{"formula": "KWSbO6", "sg": "P4/nmm", "xc": "r²SCAN", "magnetic moment [Bohr magnetons per atom]": 0.0}
{"formula": "Hf2Al3C3N", "sg": "P63/mmc", "xc": "PBE", "bulk modulus B_0 [GPa]": 193}